Simulation summary

carbon substituting for silicon with added fluorine close to the interface of SiO2 with the (0001) and (000-1) faces of 4H-SiC, d = 5.8 Å into 4H-SiC, interface 1: SiO2/Si-face 4H-SiC(0001) by DFT-r2SCAN (remark: one site in one model; not checked against measurements) -> ΔE_rxn of passivation by atom exchange with molecular F2 (< 0 if exothermic, mid-gap Fermi level in 4H-SiC) 1.03 eV, reaction energy of passivation by HF with 1/2 H2 released (negative if exothermic), E_F at mid-gap of 4H-SiC 3.85 eV